Simulation summary

* Ca2MgPbGe2 (No. 115): MACE-MPA-0 (machine-learned potential) average volume per atom 28.1 Å³ per atom
* ZrO2 (P42/nmc), +2.25% shear strain between [110] and [001]: DFT-PBEsol (remark: doubtful) harmonic mean of the directional hole effective masses 1.553 m_e
* MgCd2Se2Te (P3m1): DFT-PBE average volume per atom 31.2 Å³ per atom
* TaMo3Se5Te3 (Pm): DFT (LDA) ΔH_f -0.51 eV atom⁻¹
* Sr2HfTiO6 (P4/mmm): DFT-PBE a 4.059 Å, length of lattice vector c 8.049 Å, volumetric mass density 6.230 g/cm³, mean NN distance 2.153 Å, shortest Ti nearest-neighbor distance 1.934 Å
* Zr5VC4 (No. 164): PET-OMat-S (machine-learned potential) (remark: without LO-TO splitting) highest Γ-point phonon frequency 626 cm^-1
* Na8MnAs4 (No. 227): DFT-PBE a 13.75 Å
* PbSrZrSnO6 (No. 123), at 5 GPa: r²SCAN+rVV10 computed VBM–CBM gap 3.02 eV